Within r²SCAN+SOC, a free-standing 2D crystal of TaWS2Se2 (remark: doubtful) is found to have a workfunction of 5.9 eV. a Co3Ni(11-20) slab [R-3m] (7.3 Å thick film) was studied in DFT (r2SCAN), where its workfunction equals 4.4 eV. a ScBiSe(110) slab [P4/nmm] (10.8 Å thick film) was studied in DFT (LDA), where its workfunction equals 3.9 eV. A slab model of the (100) surface of LaRhPdSbAs (≈9-Å-thick layer with the outermost Rh substituted by Ni, indices in the ordered crystal's lattice basis) was studied in DFT-PBEsol, where its workfunction equals 4.1 eV. Within DFT (r2SCAN), a ZrTiAs(100) slab [I4/mmm] (3.7 Å thick film) is found to have a workfunction of 3.7 eV. A slab model of the (100) surface of SrPdAl3 (about 13 Å thick, with tin in place of the outermost aluminum) was studied in hybrid DFT (HSE06), where its workfunction equals 3.9 eV. Within r²SCAN+D3(BJ)-ATM, a Nb11Mo(010) slab [Cmmm] (6.9 Å thick film) is found to have a workfunction of 4.7 eV. Within SG4, a Ba2SrPd(010) slab [Immm] (12.1 Å thick film) is found to have a workfunction of 2.2 eV.